{"compound": "pristine copper (111) substrate", "system": "surface Cu atom (bonded to 9 Cu, and to Hf of the adsorbate; 0.1 Å below the adsorbate-free surface's top heavy atom; one of 2 alike) beside intact adsorbed HfF4, adsorption density 1.14 nm⁻²", "method": "r²SCAN+rVV10", "lower end of the Cu–Cu bond-length range [angstrom]": 2.46, "maximum Cu–Cu bond length [angstrom]": 2.53, "Cu–Hf bond length to the adsorbate [angstrom]": 2.95}